Simulation summary

| formula | space group | system | theory | remark | result |
|---|---|---|---|---|---|
| HfBr4 adsorbed on α-cristobalite SiO2(101) with 4.9 single silanols per nm² | - | coverage 0.61 per nm², intact | ωB97M-V//r²SCAN+rVV10 | the same calculation in r2SCAN+rVV10 missed its lab check | E<sub>ads</sub> (negative for stable adsorption) -1.20 eV |
| clean Ru(0001) | - | reaction HfI4 → HfI3* + I* at a full inhibitor layer of aniline (bound by aniline → C6H6N* + ½ H2; 1.9 per nm²), 1.57 nm² surface unit cell, gas-phase pressure of 10 Pa | transition-state theory on rev-vdW-DF2//r²SCAN+rVV10 | not checked against measurements; an unconfirmed saddle; the inhibitors move aside, over an unknown barrier; with estimated vibrations | log10 of the site-normalized net reaction rate in s⁻¹ at 150 °C, with competing channels neglected 4.0; log10 of the site-normalized net reaction rate in s⁻¹ at 250 °C, with competing channels neglected 3.9; log10 of the site-normalized net reaction rate in s⁻¹ at 350 °C, with competing channels neglected 3.9 |
| InGaZnO<sub>4</sub> with an amorphous structure | - | In atom (with a share of the trapped electrons; neighbours O at 2.19, 2.25 and 2.28 Å; nearest metal In at 2.80 Å; 1.86 Å from the defect) at an O vacancy (charge 0; the missing O was bonded to 2 In and 1 Ga; nearest metals In at 1.9 Å, In at 1.9 Å, Ga at 3.0 Å, In at 3.1 Å and Ga at 3.5 Å) | LAK on r²SCAN geometries | such values missed their lab check, which had only other elements; a learned potential made the glass | C_Q(¹¹⁵In) -329 MHz; electric field gradient asymmetry parameter 0.24 |
| monoclinic P21/c ZrO<sub>2</sub> with 12.5% cation-site La doping and 3.12% of O sites vacant for charge compensation | - | lattice-matched to the polar phase's (001) plane under 0% biaxial strain, own minimum-energy orientation, cation disorder from a single Zr<sub>28</sub>La<sub>4</sub>O<sub>62</sub> SQS | DFT (PBEsol) | not checked against measurements | shortest axis of the pseudocubic unit cell 5.127 Å; middle pseudocubic lattice parameter 5.257 Å; longest pseudocubic axis 5.373 Å |
| isolated Sb⁰–Tl⁰ atom pair | - | spin-polarized (unrestricted), lowest state found | scalar-relativistic r²SCAN | - | difference between the numbers of majority- and minority-spin electrons at 0.4 Å 2; difference between the numbers of majority- and minority-spin electrons at 0.45 Å 2; difference between the numbers of majority- and minority-spin electrons at 0.6 Å 4; difference between the numbers of majority- and minority-spin electrons at 0.7 Å 2; difference between the numbers of majority- and minority-spin electrons at 0.8 Å 2; difference between the numbers of majority- and minority-spin electrons at 0.9 Å 2 |
| the aqueous cleavage of the Si-O bond of Si(OH)3-OGa(OH)2(H2O) (a cluster model of a silicate of Ga) by F⁻ | - | 3 further explicit waters, etchant at 1 mol/L, associative path | LC-ωPBE-D3(BJ)/SMD//B3LYP-D4 | this method missed its lab check; includes the metal's uptake of water; the metal may hold too few waters; forms with a further bridge, which can be much lower, were left out | ΔG of the reactant complex vs. separated reactants (25 °C) -11.5 kJ/mol; Gibbs free energy of the first transition state (Si-F bond formation) relative to the separated reactants at 25 °C 60.4 kJ/mol; G(adduct intermediate) − G(separated reactants) at 25 °C 9.0 kJ/mol; Gibbs energy at 25 °C of the second transition state, where the silicon–oxygen bond breaks, referenced to infinitely separated reactants 22.1 kJ/mol; G<sub>rel</sub> of the product complex (25 °C, reference: infinitely separated reactants) -3.8 kJ/mol |
| InAs | F-43m, cubic | hexagonal stacking inclusion, four layers thick, on (111), both boundaries taken together | HSE06 on r²SCAN geometries | the cell has little or no gap | electron potential energy discontinuity at the fault, positive if higher on the cation-face side 0.053 eV |
| a-InGaZnO (In:Ga:Zn = 1:3:2) | - | O atom (bonded to 1 In, 2 Ga and 1 Zn; 3.24 Å from the defect) at an O vacancy (charge 0; the missing O was bonded to 2 In and 1 Ga; nearest metals In at 1.6 Å, Ga at 1.9 Å, In at 2.0 Å, Ga at 3.2 Å and Ga at 3.2 Å) | LAK on r²SCAN geometries | such values missed their lab check; a learned potential made the glass | ¹⁷O quadrupolar coupling constant C_Q -1.51 MHz |
| CHCHCHCCCHO* + O* → CCHCHCCCHO* + OH* on Ir(211) | - | - | harmonic transition-state theory on rev-vdW-DF2 | this method missed its lab check on barriers | log₁₀(k<sub>1</sub>/s⁻¹), forward step, per site with θ = 1 for each adsorbed reactant, T = 200 °C -4.2; log₁₀(k<sub>1</sub>/s⁻¹), forward step, per site with θ = 1 for each adsorbed reactant, T = 300 °C -1.2; log₁₀(k<sub>1</sub>/s⁻¹), forward step, per site with θ = 1 for each adsorbed reactant, T = 400 °C 0.9; log10 of the reverse rate coefficient in s⁻¹ per surface site at 300 °C, for unit coverages of the reacting species -2.1 |
| second transition state in the aqueous cleavage of the Hf-O bond of Hf(OH)3-OHf(OH)3 (a cluster model of HfO2) by two HF | - | 3 further explicit waters, etchant at 1 mol/L, its parts already together, a path on which the metal first binds the new group; at this point: Hf-F forms and 2 H transfers | ωB97M-V/SMD//B3LYP-D4 | - | Hf–O(leaving group) Wiberg bond index 0.45; IAO atomic charge at the Hf centre 1.84 e; IAO charge on the leaving O -0.82 e; Hf-F Wiberg bond order (forming bond) 0.04 |
| second intermediate in the aqueous cleavage of the Si-O bond of Si(NHSiH3)(OSiH3)(OH)-OSiH3 (a cluster model of silicon oxynitride) by H3PO4 | - | 3 further explicit waters, etchant at 1 mol/L, associative path; at this point: adduct | ωB97M-V/SMD//B3LYP-D4 | - | Si–O(leaving group) Wiberg bond index 0.39; IAO atomic charge at the Si centre 1.86 e; IAO charge on the leaving O -0.84 e |
| the reaction W((CH3)3CN)(N(CH3)2)2* → W(N(CH3)2)2* + (CH3)3CN* on Si-terminated tetragonal WSi2(112) | - | - | optB88-vdW//rev-vdW-DF2 | this method puts whole depositions too far uphill | reaction energy with each species adsorbed separately -0.27 eV |
| aqueous-phase complex formation equilibrium [Fe(H<sub>2</sub>O)<sub>6</sub>]³⁺ + NO<sub>2</sub>⁻ ⇄ [Fe(NO<sub>2</sub>)(H<sub>2</sub>O)<sub>5</sub>]²⁺ + H<sub>2</sub>O | - | ligand, in any protonation state: nitrite | ωB97M-V/SMD//B3LYP-D4 with 12 explicit outer waters | this method missed its lab check; the method's mean absolute error on like measurements is 1.8 log units | binding constant expressed as log10 K at 25 °C 0.7; standard Gibbs energy of reaction (Δ<sub>r</sub>G°) at 25 °C -3.8 kJ/mol |
| gaseous ZnCl(NC4H8) | - | NC4H8: pyrrolidino | PBE0-D3(BJ) | - | central-atom-to-ligand Zn-Cl distance 2.074 Å; central-atom-to-ligand Zn-N distance 1.791 Å; intrinsic atomic orbital (IAO) charge of the central Zn atom 1.33 e; net Bader charge on the Zn center 1.08 e |
| monoclinic (P21/c) Hf0.5Zr0.5O2 with Y on 6.25% of the cation sites and compensating vacancies on 1.56% of the O sites | - | stress-free, one quasi-random Hf15Zr15Y2O63 cell | hybrid DFT (HSE06) | not checked against measurements | shortest axis of the pseudocubic unit cell 5.170 Å; middle pseudocubic lattice parameter 5.195 Å; longest pseudocubic axis 5.332 Å |
| splitting of a free MoSCl<sub>4</sub> molecule into neutral MoSCl<sub>3</sub> and Cl fragments | - | - | ωB97M-V//ωB97X-D3(BJ) | not checked against measurements | BDE at 0 K 1.97 eV |